Within rev-vdW-DF2//r²SCAN+rVV10, the etch step (*N)2(*NH)SiCl + HF(g) + H2O(g) → (*N)2(*NH)SiF + HCl(g) + H2O(g) (HF replacing Cl, with H2O as the proton's relay) on β-Si3N4(0001) with 6.0 NH2 and 6.0 NH per nm² (1.50 nm² cell) (remark: not checked against measurements) is found to have an E(slab with both reactants co-adsorbed) − E(slab) − ΣE(isolated molecules) of -1.10 eV, a ΔE (separated reactants → separated products) of -0.47 eV, a reaction energy from separated reactants to adsorbed products of -1.23 eV and an energy cost of releasing both volatile products from the surface into the gas phase of 0.76 eV. Within PBEsol ΔSCF on r²SCAN+rVV10 geometries, a surface Hf atom (bonded to 6 O, and to Br of the adsorbate; 1.9 Å below the adsorbate-free surface's top heavy atom) beside the adsorbed product of the step O-HfBr3* + H2O → O-HfBr2(OH)* + HBr (earlier: HfBr4 binds at O-H and loses Br as HBr) on hydroxylated monoclinic HfO2(-111), with 2.3 terminal OH and 2.3 bridging OH per nm² (coverage 0.76 per nm²) (remark: its lab check passed, but had no case like this; the product may have lower forms; less sure for a transition metal in a compound) is found to have a Hf 4f7/2 BE shift from the substrate signal of 0.13 eV. gaseous RhMeCl2⁻ (anion of: dichloro(methyl)rhodium) was studied in ωB97M-V//ωB97X-D3(BJ), where its spin degeneracy of the electronic ground state equals 2. The reaction GeCl2(g) + H* → GeHCl2* (insertion in a surface bond) at a surface Ge atom on Ge(110) surface covered with adsorbed hydrogen (surface supercell of 1.36 nm²) was studied in r²SCAN+rVV10, where its ZPE(TS) − ZPE(adsorbed state) equals -0.03 eV, its ZPE correction to the transition state energy, referenced to the separated reactants equals -0.02 eV, its ZPE correction to the adsorption energy of the unreacted adsorbed state equals 0.01 eV and its zero-point vibrational energy (ZPVE) correction to the reaction energy of the product relative to the separated reactants equals 0.05 eV. A cobalt-on-titanium substitution in Ti2AlN (space group P6_3/mmc, hexagonal) was studied in r2SCAN (remark: not checked against measurements), where its Co impurity formation energy, referenced to bulk Co and bulk Ti equals 2.64 eV. Mo(CO)6 adsorbed on α-cristobalite SiO2(101) with a mixed termination of 2.4 trimethylsiloxy and 2.4 OH nm⁻² (not dissociated, surface concentration 0.61E14 cm-2) was studied in RPA@PBEsol//r²SCAN+rVV10 (remark: not checked against measurements; one of several forms of this termination), where its adsorption energy, negative when adsorption is favourable equals -0.42 eV. Within r2SCAN, an unsupported 0.69-nm-thick nanosheet with (100) faces, made of NbAs (space group I4_1md, tetragonal) (4 ML thick) (remark: not checked against measurements) is found to have an excess energy with respect to bulk at 0 K of 0.733 eV per atom and an excess energy normalized by the nominal surface area at 0 K of 2.30 J/m2. A surface O atom (bonded to 3 Al, and to Zr of the adsorbate; 1.7 Å below the adsorbate-free surface's top heavy atom) beside intact adsorbed ZrCl4 on a-Al2O3 with F coverage of 7.2 nm⁻² (surface coverage 0.90 nm⁻²) was studied in r²SCAN on r²SCAN+rVV10 geometries (remark: one small patch, and a learned potential made the glass; the surface is metastable, as it has a lower form; a bond of the surface opens), where its ground-state partial charge on O from Bader analysis equals -1.63 e and its Bader atomic charge q(O) in the core-hole final state, hole charge counted equals -0.95 e. Within PBEsol ΔSCF on HSE06 geometries, an Al atom (bonded to 3 O at 1.68 to 1.73 Å; 2.0 Å from the defect's centre; 4.6 Å into the amorphous Al2O3 from the interface at the Ga face (0001) of GaN) at an O vacancy (charge +2; 4.8 Å into the amorphous Al2O3 from the interface at the Ga face (0001) of GaN) in a stack of Al2O3-covered GaN(0001) (remark: atoms' shifts narrowly missed their lab check; one small model of the interface; the glass has partly ordered; includes a wider rearrangement of the stack; a final state kept from drawing electrons into an empty level; the frozen core made Al's shifts 12% off in test molecules; not converged with the cell's size) is found to have an Al 2p BE shift (reference: mean peak position inside the amorphous Al2O3, defect absent) of 1.47 eV and an initial-state (IS) core-level shift ΔE_IS of Al 2p, with the mean binding energy inside the defect-free amorphous Al2O3 taken as zero of 1.44 eV. Within binary-encounter-Bethe (BEB) theory on Hartree-Fock orbitals with an ωB97M-V threshold, gaseous BF(NH2)2 (name: diaminofluoroborane) (remark: not checked against measurements) is found to have a maximum total ionisation cross section by electron impact of 7.35 Å² and an electron energy at the peak of the ionisation cross section of 90 eV. gaseous BBr3(thf)⁺ (doublet, cation of: tribromo(tetrahydrofuran)boron) was studied in ωB97X-D3(BJ), where its zero point energy (ZPE) equals 3.458 eV. thermal ALD of Ir on Ir(111) from Ir(MeCp)(cod), then O3 (doses: 10 Pa for 2 s then 100 Pa for 10 s, with 5 s purges, cod: 1,5-cyclooctadiene) was studied in a mean-field microkinetic model on rev-vdW-DF2 (worse than guessing on published processes) (remark: this model missed its lab check; the model has no sink for the precursor's carbon, so any that stays limits growth; saturation is unsure, as dense layers rebuild the surface; no growth of Ir, with solid IrO2 favoured; that may be false, as this functional puts deposition too far uphill), where its net areal density of Ir atoms added per cycle at 100 °C equals 0.00 atoms/nm² and its net areal density of Ir atoms added per cycle at 200 °C equals 0.00 atoms/nm². Within LAK on r²SCAN geometries, an H atom (neighbours Ga at 1.68 Å (which has 4 O), In at 2.01 Å (5 O); nearest O at 2.50 and 2.54 Å) at an O vacancy holding two H (charge 0; as two H on metals; the missing O was bonded to 1 In and 3 Ga; nearest metals Ga at 2.1 Å, Ga at 2.1 Å, In at 2.3 Å, Ga at 2.8 Å and In at 3.5 Å) in indium gallium oxide (amorphous, 1 In per 5 Ga) (remark: such values missed their lab check, which had only other elements; a learned potential made the glass) is found to have a ²H quadrupolar coupling constant (C_Q) of 0.082 MHz and an asymmetry η_Q of the quadrupole coupling tensor of 0.03. An O atom (bonded to 2 In, 1 Ga and 1 Zn; 3.92 Å from the defect) at interstitial H (charge +1; as a hydroxyl; nearest metals Zn at 2.5 Å, In at 2.6 Å, In at 2.6 Å, In at 2.7 Å and Ga at 2.9 Å) in amorphous InGaZnO4 of low density (5.53 g/cm³) was studied in LAK on r²SCAN geometries (remark: such values missed their lab check; a learned potential made the glass), where its electric quadrupole coupling constant C_Q of the O-17 nucleus equals -3.08 MHz. Within PBE0-D3(BJ)//ωB97X-D3(BJ), the gas-phase protolysis Nb(CH3)3Cl2 + HCl → Nb(CH3)2Cl3 + CH4 (remark: the same calculation in ωB97M-V missed its lab check on transition metals' reaction enthalpies) is found to have an enthalpy of reaction at 298 K of -152.1 kJ mol⁻¹. Within rev-vdW-DF2, an adsorbed B atom on the Pt(111) surface (most favorable site, 2.1 B atoms nm⁻²) is found to have a largest shift in a host atom's position of 0.13 Å and an elastic strain energy stored in the host lattice of 0.19 eV.